Task: estimate the r2SCAN result for an In atom (bonded to 6 O; 3.86 Å from the defect) at interstitial H (charge -1; as a hydroxyl; nearest metals In at 2.5 Å, In at 2.6 Å, In at 2.7 Å, Ga at 2.8 Å and Ga at 3.1 Å) in amorphous In-Ga oxide (In:Ga = 2:1) (remark: not checked against measurements; a learned potential made the glass; metals trap two of the electrons, and in HSE06 such forms are almost never as stable as charge +1; includes a lasting rearrangement of the glass; without the cell's charged background, about 0.2 eV higher per unit of positive charge; with the core hole its sign may differ).
Answer: initial-state In 1s binding-energy shift (relative to its element's mean in the defect-free film) 0.28 eV and initial-state In 1s binding-energy shift (relative to the same atom without the defect) 0.10 eV